Q: What does r²SCAN+U+rVV10 give for MoRb3Cl6 [P-31c, No. 163]?
A: The energy above the ground-state hull is 25 meV atom⁻¹ and the calculated density is 2.67 g/cm^3.

Q: What does r2SCAN meta-GGA give for AuAgSr [C2/m, No. 12]?
A: The shortest Ag–Ag bond length is 2.78 Å, the minimum Ag–Au interatomic distance is 2.79 Å and the minimum Sr–Au interatomic distance is 3.25 Å.